Calculated properties

r²SCAN run on Rb3Na2H5 (Immm) finished: average volume per atom = 20.1 Å3/atom
PBEsol run on PtThP (P-6m2) finished: average volume per atom = 19.8 Å3/atom
r²SCAN run on AlCs3O3 (C2/m) finished: average volume per atom = 22.8 Å3/atom
r2SCAN+rVV10 run on PtGeTe (P213) finished: average volume per atom = 20.6 Å3/atom